[r2SCAN] KZn4ScO6 [R-3m]: density = 4.92 g/cm³, energy above competing phases = 6 meV/atom, cohesive energy = 4.41 eV/atom
[r2SCAN+rVV10] Cs2SnGeTe4 [P21/c]: density = 4.82 g/cm³, energy above competing phases = 29 meV/atom, cohesive energy = 3.05 eV/atom
[r2SCAN+rVV10] Tl2HgS2 [P-1]: density = 8.12 g/cm³, cohesive energy = 2.64 eV/atom
[rev-vdW-DF2] TlF [P-3m1]: density = 7.03 g/cm³, energy above competing phases = 44 meV/atom [experimental value: TlF (orthorhombic, Pbcm): density 8.36 g/cm³]
[r2SCAN] hafnium molybdate [P-3m1, trigonal]: density = 4.54 g/cm³, energy above competing phases = -9 meV/atom, cohesive energy = 6.22 eV/atom
[r2SCAN+rVV10] ordered Na0.125Li0.875Mg0.5Cd0.5Bi [Cm, monoclinic]: density = 6.00 g/cm³, energy above competing phases = 35 meV/atom, cohesive energy = 2.28 eV/atom
[rev-vdW-DF2] As [Pm-3m]: density = 6.16 g/cm³, states at Fermi level = 0.434 per eV per atom [experimental value: As (grey, R-3m): density 5.73 g/cm³ (293 K)]
[r2SCAN] Ti3Mo4C7 [P3m1]: density = 7.07 g/cm³, energy above competing phases = 77 meV/atom, cohesive energy = 6.91 eV/atom, states at Fermi level = 0.18 per eV per atom